First-principles data

We ran DFT (LDA) on rhombohedral CdZnRbBO3Cl2 (No. 146) and found that its V/N is 21.8 A^3/atom.
When tetragonal SnMg3Se4 (No. 123) is calculated with DFT-r2SCAN, the V/N is 22.5 A^3/atom.